DFT (r2SCAN) run on Si (Fd-3m), decohesion at a (111) layer of interstitial iron atoms, Fe coverage 1.95 atoms nm⁻² or 1 per 4 primitive 1×1 cells, no net cell charge, cleavage through a 2.36 Å interlayer gap, Fe on the relaxed free surface after separation finished: Bader charge on Fe = 0.50 e, minimum Fe-Si distance = 2.381 Å, height of iron relative to the outermost substrate atom = 0.91 Å, Fe magnetic moment = 3.23 μB